Computed values

Formula; Symmetry; System; Method; avg. 1NN radial relaxation around the defect (+ outward, − inward) [Å]; Maximum atomic displacement in the host lattice [Å]
Si4CGe3; Amm2; neutral Ge vacancy (site 2 of 2), 32-atom cell; PBEsol; -0.534; 1.695
monoclinic Cd4SSeTe2; Pm; neutral tellurium-on-sulfur antisite (TeS), 32-atom cell; PBEsol; 0.222; 0.233